| Formula | Space group | Functional | Bulk modulus [GPa] |
|---|---|---|---|
| TlZnF3 | P63/mmc, #194 | DFT (r2SCAN) | 73 |
| LuScSiO5 | C2/c | DFT (r2SCAN) | 128 |